Simulation summary

[HISS] H interstitial in amorphous In-Ga-Zn-O (In:Ga:Zn = 1:2:1), Fermi level at the conduction band minimum, against ½H2 (remark: a learned potential made the glass; the activation energy is too high, to judge by measurements): standard deviation over samples of the lowest formation energy plus long-range migration barrier (charge +1) = 0.16 eV
[HISS] H interstitial in an amorphous In-Zn mixed oxide (In:Zn = 1:2 by moles of metal), Fermi level at the conduction band minimum, against ½H2 (remark: a learned potential made the glass; the activation energy is too high, to judge by measurements): standard deviation over samples of the lowest formation energy plus long-range migration barrier (charge +1) = 0.10 eV
[HSE06] an O vacancy in amorphous In-Ga-Zn oxide (In:Ga:Zn = 1:4:1), Fermi level at the conduction band minimum, against ½O2 (remark: a learned potential made the glass; not checked against measurements): standard deviation over samples of the lowest formation energy plus long-range migration barrier (charge +2) = 0.31 eV
[r2SCAN] vacant O site in amorphous In–Ga–Zn oxide (In:Ga:Zn = 3:1:1), Fermi level at the conduction band minimum, against ½O2 (remark: a learned potential made the glass; not checked against measurements): standard deviation over samples of the lowest formation energy plus long-range migration barrier (charge +2) = 0.22 eV
[HSE06] low-density a-InGaZnO4 (5.53 g/cm³) with interstitial H, Fermi level at the conduction band minimum, against ½H2 (remark: a learned potential made the glass; the activation energy is too high, to judge by measurements): standard deviation over samples of the lowest formation energy plus long-range migration barrier (charge +1) = 0.10 eV
[r2SCAN] H interstitial in an amorphous In-Zn mixed oxide (In:Zn = 1:1 by moles of metal), Fermi level at the conduction band minimum, against ½H2 (remark: a learned potential made the glass; the activation energy is too high, to judge by measurements): standard deviation over samples of the lowest formation energy plus long-range migration barrier (charge +1) = 0.06 eV
[HSE06] interstitial H in amorphous Ga-Zn oxide (Ga:Zn = 1:5), Fermi level at the conduction band minimum, against ½H2 (remark: a learned potential made the glass; the activation energy is too high, to judge by measurements): standard deviation over samples of the lowest formation energy plus long-range migration barrier (charge +1) = 0.08 eV
[r2SCAN] oxygen vacancy in amorphous In–Ga–O (In:Ga = 1:2), Fermi level at the conduction band minimum, against ½O2 (remark: a learned potential made the glass; not checked against measurements): standard deviation over samples of the lowest formation energy plus long-range migration barrier (charge +2) = 0.29 eV
[HISS] oxygen vacancy in amorphous In–Ga–O (In:Ga = 1:5), Fermi level at the conduction band minimum, against ½O2 (remark: a learned potential made the glass; not checked against measurements): standard deviation over samples of the lowest formation energy plus long-range migration barrier (charge +2) = 0.19 eV